| compound | system | functional | R(Si-Ge) in the transition-state geometry, new bond [Å] | R(Si-Ga) in the transition-state geometry, new bond [Å] | transition-state interatomic distance of the Si–Si bond broken in the reaction [Å] | lower bound on ν‡ (imaginary mode, absolute value) [cm^-1] |
|---|---|---|---|---|---|---|
| otherwise H-terminated Ge(001)-(2×1) | reaction Si2H6(g) → SiH3* + SiH3* (dissociative adsorption; SiH3 goes to the Ge atom and SiH3 to the Ga atom) at the two atoms of one dimer (bare Ge and bare Ga), slab model with a 2.56 nm² lateral cell | r²SCAN+rVV10 | 2.56 | 2.99 | 2.49 | 200 |